{"compound": "V_S + H near the interface of amorphous HfO2 on single-layer MoS2", "system": "1.5 Å from interface 1 in monolayer MoS2", "method": "HSE06+D3(BJ)", "remark": "one site in one model; the passivant doesn't stay bonded at the defect; its depth differs with its charge", "total spin moment in charge state +1 [μB]": 0.00, "distance from the H atom to its nearest bonded neighbor, O, in the +1 charge state [angstrom]": 0.966, "IAO charge of the H atom, charge state +1 [e]": 0.35}
{"compound": "a bilayer of α-In2Se3-type In2S3 (fourfold side down) on α-In2Se3-type In2S3 (fourfold side up) midway between AcBbA BcCaB and AcBbA CaAbC stacking", "system": "at -4% biaxial strain, sites lettered from the bottom, anions in capitals", "method": "optB86b-vdW", "remark": "not checked against measurements; a layer's own planes slip at some shifts, so it may keep its form only by symmetry", "total energy with respect to the AcBbA BcCaB configuration [meV per unit cell]": 15.29, "interlayer separation measured between the facing planes of atoms [angstrom]": 3.124}
{"compound": "the aqueous cleavage of the Ge-Ge bond of GeH(OH)2-GeH3 (a cluster model of germanium) by NH2O⁻", "system": "3 further explicit waters, etchant at 1 mol/L, associative path", "method": "ωB97M-V/C-PCM//B3LYP-D4", "remark": "this method missed its lab check; no saddle was found, so a constrained structure stands in for it", "free energy of the Ge–O bond-forming transition state TS1 relative to the isolated reactants at 25 °C [kJ/mol]": 18.3}
{"compound": "ZrN/ZnO/ZrN stack in short circuit ((0001)-oriented wurtzite film, N-terminated (111) electrodes)", "system": "8 cation layers thick, rock-salt ZrN strained to match the film, abrupt interfaces, single domain", "method": "r2SCAN+rVV10", "remark": "not checked against measurements; carriers spilled into the film in r2SCAN+rVV10, so barriers and fields reflect a pinned band edge, not the interface", "out-of-plane polarization change ΔP_z from the layered hexagonal phase to the film-center structure at zero field [μC/cm²]": 80.9, "electric displacement field at the center of the film [μC/cm²]": 77.3}
{"compound": "amorphous Ga-Zn oxide (Ga:Zn = 1:1)", "system": "O atom (bonded to 2 Ga and 2 Zn at 1.86 to 2.48 Å), defect-free, quenched sample 5", "method": "r2SCAN with semicore states", "remark": "such values missed their lab check; a learned potential made the glass; the sign means little, as η is near 1", "C_Q(¹⁷O) [MHz]": 3.57}
{"compound": "(111) face of bare aluminum", "system": "ordered monolayer of the thiol C18H38S (R-SH → RS* + ½ H2, R = octadecyl), 1-molecule cell, 4.84 molecules/nm²", "method": "r2SCAN+rVV10 on rev-vdW-DF2 geometries", "remark": "not checked against measurements", "φ (uncoated substrate) [eV]": 4.21}
{"compound": "single Ru adatom at a square-microfaceted A step of Ru(0001) whose edge has Ni in every third site", "method": "DFT-PBEsol", "remark": "the same calculation in r2SCAN+rVV10 missed its lab check on barriers; a lower route may have been missed; functionals disagree on its spin; the added element's arrangement is assumed", "E_a for step descent by exchange (initial state at the upper step edge) [eV]": 0.603}
{"compound": "a Ge dangling bond (backed by two Ge and one O) near the interface of GeO2 on Ge(001)", "system": "0.9 Å into the Ge from interface 1, total charge 0, reaction: Ge• + H2 → Ge-H + H", "method": "r2SCAN+rVV10", "remark": "one path at one site in one model; not checked against measurements", "reaction energy ΔE_r with non-interacting reactants and non-interacting products [eV]": 1.66}
{"compound": "amorphous indium gallium oxide with an atomic In:Ga ratio of 1:2", "system": "Ga atom (bonded to 5 O; 3.68 Å from the defect) at interstitial H (charge -1; as a hydroxyl; nearest metals Ga at 2.4 Å, Ga at 2.5 Å, Ga at 2.5 Å, In at 2.9 Å and Ga at 3.2 Å)", "method": "DFT (r2SCAN)", "remark": "not checked against measurements; a learned potential made the glass; metals trap two of the electrons, and in HSE06 such forms are almost never as stable as charge +1; without the cell's charged background, about 0.2 eV higher per unit of positive charge; with the core hole its sign may differ", "initial-state ΔBE(Ga 1s) vs. the Ga mean in the defect-free film [eV]": 0.06, "ΔE_B(Ga 1s, initial state) with respect to the same site in the defect-free cell [eV]": 0.00}
{"compound": "Ag/MgO(100) (single adatom, bare surface)", "method": "transition-state theory on rev-vdW-DF2 with r2SCAN+rVV10's prefactor", "remark": "the same calculation in r2SCAN+rVV10 missed its lab check on barriers", "per-path rate constant for hopping in the lowest-barrier direction at 25 °C [s⁻¹]": 5.3e+09, "per-path rate constant for hopping in the lowest-barrier direction at 100 °C [s⁻¹]": 1.4e+10}
{"compound": "amorphous HfO2 on amorphous InGa3Zn2O8", "system": "O atom (bonded to 1 Si at 1.62 Å, 1 Ga at 2.16 Å and 1 In at 2.18 Å; bonded to the added Si; 2.5 Å into the amorphous InGa3Zn2O8 from the interface) at Si on Ga's site with added H (charge +2; 1.8 Å into the amorphous InGa3Zn2O8 from the interface) in a stack", "method": "r2SCAN ΔSCF on HSE06 geometries", "remark": "atoms' shifts narrowly missed their lab check; one small model of the interface; includes a wider rearrangement of the stack", "O 1s CLS vs. the same atom with the defect absent [eV]": 1.18}
{"compound": "gas-phase dissociation MnCp(CO)(PH3) → Mn(CO)(PH3) + Cp", "method": "B2GP-PLYP-D3(BJ)//ωB97X-D3(BJ)", "remark": "not checked against measurements; a ground state's spin is unsure; spin-contaminated", "0 K bond dissociation energy [eV]": 3.76}
{"compound": "the reaction MoBr4* → MoBr3* + Br* on Si-terminated tetragonal MoSi2(112) precovered with 6.5 Br per nm²", "system": "1.24 nm² cell", "method": "harmonic transition-state theory on r2SCAN+rVV10//rev-vdW-DF2", "remark": "the same calculation in rev-vdW-DF2 missed its lab check on clean surfaces' barriers; the surface itself rearranges; the layer has a lower arrangement that the search missed; the saddle has no imaginary mode on a rigid slab; the layer rearranges into a higher form than its reference, and a lower one may exist; getting through the layer probably has a higher barrier; may be too fast, as any rise to the separated fragments isn't counted", "200 °C forward rate constant, log10(k/s⁻¹)": -11.3, "300 °C forward rate constant, log10(k/s⁻¹)": -7.5, "400 °C forward rate constant, log10(k/s⁻¹)": -4.9}
{"compound": "the reaction WOF4* → WF4* + O* on Si-terminated tetragonal WSi2(112) precovered with 14.5 Si per nm²", "system": "1.24 nm² cell", "method": "r2SCAN+rVV10//rev-vdW-DF2", "remark": "the same calculation in rev-vdW-DF2 missed its lab check on clean surfaces' barriers; an adsorbed state may be short-lived; the search may have missed a lower arrangement of the layer; only an estimate, as no saddle converged", "activation barrier relative to the adsorbed reactant [eV]": 0.31}
{"compound": "wurtzite aluminum nitride", "system": "C–Ti complex (C_N–Ti_Al), charge -1, spin 1/2, about Cs symmetry, nucleus: Al with 4 N at 1.85 to 1.91 Å, 3.14 Å from the atom with the most spin, mean of 2 alike", "method": "hybrid DFT (HSE06)", "remark": "the isotropic part lacks core polarization", "²⁷Al Fermi contact coupling A_iso [MHz]": 9.58, "axial part b of the aluminum-27 hyperfine interaction (A∥ = A_iso + 2b) [MHz]": 1.04}
{"compound": "bixbyite In2O3", "space_group": "Ia-3", "system": "Ti on In's site next to interstitial O, charge +2, C1 symmetry, local vibrational mode: the only one found about its light atoms, mainly a stretch of O-O", "method": "PBEsol at r2SCAN's lattice", "remark": "its lab check passed, but had no case like this; further local modes may be missing", "harm. freq. [cm-1]": 1017}
{"compound": "amorphous indium zinc oxide with an atomic In:Zn ratio of 5:1", "system": "In atom (neighbours O at 2.09, 2.14, 2.19 and 2.30 Å; H at 1.75 Å; nearest metal Zn at 3.22 Å; 1.75 Å from the defect) at an O vacancy holding two H (charge 0; as two H on metals; the missing O was bonded to 3 In; nearest metals In at 2.0 Å, In at 2.3 Å, In at 2.5 Å, Zn at 2.9 Å and In at 3.4 Å)", "method": "r2SCAN ΔSCF", "remark": "not checked against measurements; a learned potential made the glass", "ΔBE(In 3d) relative to the In mean in the defect-free film [eV]": 0.14}
{"compound": "product complex (PC) for the silylation GaF3(g) + Si2Cl6(g) → Ga(SiCl3)F2(g) + SiCl3F(g)", "system": "multiplicity = 1", "method": "PW6B95-D3(BJ)//ωB97X-D3(BJ)", "remark": "not checked against measurements", "enthalpy change from the free reactants at 298 K [kJ/mol]": -130.8}
{"compound": "reaction Cu(dmap)2* → Cu(dmap)* + dmap* on Al/Cu-terminated θ-CuAl2(101)", "system": "dmap: 1-dimethylamino-2-propoxide", "method": "optB88-vdW//rev-vdW-DF2", "remark": "this method puts whole depositions too far uphill; a bond is so stretched that an adsorbate may be little more than its pieces", "reaction energy for separately adsorbed reactants and products [eV]": -1.38}
{"compound": "clean (100) surface of copper", "system": "surface Cu atom (bonded to 8 Cu, and to C and W of the adsorbate; 0.1 Å above the adsorbate-free surface's top heavy atom; one of 4 alike) beside reacted W(CO)6 (split into C5O5W (on Cu) and CO (on Cu)), coverage 0.99 × 10¹⁴ cm⁻²", "method": "PBEsol ΔSCF on r2SCAN+rVV10 geometries", "remark": "its lab check passed, but had no case like this; other products may be lower", "Cu 2p3/2 core-level binding energy (CLBE, Fermi-level reference, aligned to one measured peak) [eV]": 932.79, "Cu 2p3/2 binding energy shift relative to the substrate peak [eV]": -0.03}
{"compound": "the aqueous cleavage of the Si-Br bond of Si(SiH3)3-Br (a cluster model of silicon after a halogen's etch) by OH⁻", "system": "4 further explicit waters, etchant at 1 mol/L, direct path with no adduct", "method": "LC-ωPBE-D3(BJ)/SMD//B3LYP-D4", "remark": "this method missed its lab check; no saddle was found, so a constrained structure stands in for it", "ΔG_TS vs. isolated reactants (Si–O formation + Si–Br scission + H transfer, T = 25 °C) [kJ/mol]": 34.0}
{"compound": "adsorbed CoCl2 on Si-terminated CoSi2(111) carrying 6.3 pre-adsorbed I per nm²", "system": "slab cell with a surface area of 1.12 nm²", "method": "optB88-vdW//rev-vdW-DF2", "remark": "the same calculation in rev-vdW-DF2 missed its lab check on clean surfaces; the layer rearranges into a lower form than its reference", "adsorption energy E_ads (negative = bound) [eV]": -2.54, "shift in adsorption energy vs. the clean surface (positive if weaker) [eV]": 0.83}
{"compound": "near-interface V_Ga-H defect in an Al2O3/GaN(0001) stack", "system": "0.8 Å inside GaN from interface 1, Al2O3/GaN on the (0001) Ga face", "method": "HISS", "remark": "one site in one model; the same calculation in HSE06 missed its lab check", "ε(-1/-2) − E_VBM, GaN [eV]": 2.24}
{"compound": "hydroxyl-terminated wurtzite ZnO(0001) with bridging OH at a surface density of 5.6 nm⁻²", "system": "surface Zn atom (bonded to 3 O, and to Cl of the adsorbate; 1.3 Å below the adsorbate-free surface's top heavy atom; one of 2 alike) beside reacted AlCl3 (split into AlCl2 (on O and Zn) and Cl (on Zn)), coverage 0.92 × 10¹⁴ cm⁻²", "method": "r2SCAN+rVV10", "remark": "the slab has an unscreened polarization field; other products may be lower", "min. Zn-O bond distance [angstrom]": 1.94, "largest bond length d(Zn–O) [angstrom]": 1.97, "distance from surface Zn to the bonded Cl atom of the adsorbate [angstrom]": 2.37}